Calculated properties

Compound	Symmetry	Functional	Result
TaV₄Tc₃	Im3̄m	r²SCAN	E_f -0.35 eV atom⁻¹
Cr3Si-type Mo₃Os	-	r²SCAN	fraction of the positive contribution to thermal expansion canceled by modes with negative Grüneisen parameters at 300 K (r2SCAN) 0.00 %; orientationally averaged coefficient of linear thermal expansion αL at 300 K from fully quasiharmonic r²SCAN calculations 6.8 ppm/K; thermal pressure coefficient αK_T in the Dulong–Petit limit from r2SCAN 6.03 MPa/K